compound, case, theory, remark, out-of-plane polarization in the film's middle as a share of the bulk's [%]
a shorted capacitor of wurtzite Zn0.67Mg0.33O (0001) between Hf-ended HfN(111) electrodes, "8 cation planes thick, ordered alloy with zigzag chains of the rarer cation, rock-salt HfN strained to fit the film, single domain", r2SCAN+rVV10, "not checked against measurements; an interface reacted; carriers spilled into the film in r2SCAN+rVV10, so barriers and fields reflect a pinned band edge, not the interface", 96
wurtzite AlN(0001) capacitor with Ru(0001) electrodes under short-circuit boundary conditions, "8 cation planes thick, hcp Ru strained to fit the film, abrupt single-domain model, with 1/3 H added for each outermost cation at its top interface, polarized toward the top interface", r2SCAN+rVV10, not checked against measurements, 100
"Ru/o-Hf0.5Zr0.5O2/Ru stack in short circuit ((111)-oriented Pca2_1 film, (0001)-oriented metal)", "6 cation planes thick, ordered alloy, hcp Ru strained to fit the film, single domain, polarization counted from cubic fluorite, with Ga in place of all the outermost cations and 1/2 O removed for each outermost cation at its top interface, polarized away from the top interface", r2SCAN+rVV10, not checked against measurements, 91
a shorted capacitor of polar (Pca21) ZrO2 (001) between Mo(110) electrodes, "8 cation planes thick, bcc Mo strained to fit the film, abrupt single-domain model, polarization counted from cubic fluorite, with 1/2 O removed and 1/2 F added for each outermost cation at its top interface, polarized toward the top interface", r2SCAN+rVV10, not checked against measurements, 103